First-principles data

At the PBE level, PtAl3 [P2/m] shows an enthalpy of formation of -0.38 eV/atom.

At the PBEsol+D3(BJ) level, LiBeSb [P6<sub>3</sub>mc] shows an enthalpy of formation of -0.30 eV/atom.

At the PBE level, Sm<sub>3</sub>Fe<sub>3</sub>B<sub>2</sub>C<sub>3</sub> [P6<sub>3</sub>/mmc] shows an enthalpy of formation of 0.07 eV/atom.

At the PBEsol level, Ca<sub>2</sub>HfZrO<sub>6</sub> [Fm-3m] shows an enthalpy of formation of -3.26 eV/atom.